{"formula": "In2AuLa3Mg3", "sg": "P31m", "case": "neutral Mg-on-In antisite (Mg(In)), 27-atom cell", "xc": "TM", "N(E) within ~0.4 eV of EF [states/eV per atom]": 0.890}
{"formula": "Al2ZnCu3", "sg": "Imma", "case": "neutral Zn-on-Cu antisite (Zn(Cu)) (14-fold site), 24-atom cell", "xc": "LDA", "N(E) within ~0.4 eV of EF [states/eV per atom]": 0.213}
{"formula": "Ga2Pd3Hf", "sg": "P-3m1", "xc": "optB88-vdW", "N(E) within ~0.4 eV of EF [states/eV per atom]": 0.467}
{"formula": "Hf5N4 (10-11) surface", "sg": "R-3m", "case": "5.5 Å film", "xc": "r²SCAN", "work function φ [eV]": 3.86}
{"formula": "Zn6Au2Pd (100) surface", "sg": "C2/m", "case": "12.5 Å film", "xc": "HSE", "remark": "doubtful: it includes the strain energy of another functional's geometry", "surface energy γ [J m-2]": 1.20}
{"formula": "Pd3Ir2 (10-11) surface", "sg": "R-3m", "case": "9.4 Å film", "xc": "GGA-PBEsol", "calculated electronic band gap [eV]": 0.00}
{"formula": "LuB2C", "sg": "Pbam", "xc": "r2SCAN+D4", "ΔEf [eV atom⁻¹]": -0.68}
{"formula": "MgSrBa2 (110) surface", "sg": "P4/mmm", "case": "9.2 Å film", "xc": "r2SCAN+SOC", "work function φ [eV]": 2.52}
{"formula": "Pd5Ag4Zn", "sg": "P4/mmm", "case": "(110) surface, 4.0 Å film", "xc": "r²SCAN", "N(E) within ~0.2 eV of EF [states/eV per atom]": 0.475}
{"formula": "Pt2GeBi (100) surface", "sg": "Pbcm", "case": "7.8 Å film", "xc": "HSE", "work function φ [eV]": 4.27}
{"formula": "TlCs4Cl5", "sg": "I4", "xc": "N12", "average ε∞": 2.516, "static refractive index n(0) averaged over directions": 1.586, "birefringence Δn (ne − no)": -0.005}
{"formula": "A15 AlNb3", "case": "Pb dopant on a Nb site (Pb(Nb)), 1 in 24", "xc": "LDA", "N(E) within ~0.4 eV of EF [states/eV per atom]": 1.032}